Crystal & System & Functional & Remark & Result \\
\hline
Si0.5Ge0.5(100)-(2×1), with one H on each dimer atom & etch step Cl2(g) → Cl (on a further Ge) + Cl (on a further Si), with the surface's Si-Ge parted (the first reaction of Cl2 near the Ge-Si back bond of (*Ge)(*Si)(*SiH)GeH), at a site with one Ge that starts bonded to H at 1.54, Si at 2.40, Si at 2.46 and Ge at 2.44 Å, 1.22 nm² cell & rev-vdW-DF2//r²SCAN+rVV10 & not checked against measurements; one random arrangement of the alloy & E$_{ads}$ of the reactant (negative if bound) -0.34 eV; energy change on forming the product from the separated reactants -2.95 eV \\
Ge(001)-(2×1):H & reaction SiHCl3(g) + H* → SiHCl2* + HCl(g) (exchange with a surface group; the two bonds swap partners) at a surface Ge atom, 2.56 nm² cell & rev-vdW-DF2//r²SCAN+rVV10 & not checked against measurements & reactant adsorption energy (negative if bound) -0.26 eV; reaction energy with both reactants and products at infinite separation 0.37 eV; energy of reaction from isolated reactants to adsorbed products, before any product desorbs 0.20 eV; energy needed to release the adsorbed product into the gas phase 0.17 eV \\